First-principles data

1. SrCaPbSnO6 (No. 8): DFT-LDA (remark: doubtful: it includes the strain energy of another functional's geometry) energy of mixing from Sr2PbSnO6 and Ca2PbSnO6 in the C2/m structure 3.720 meV/atom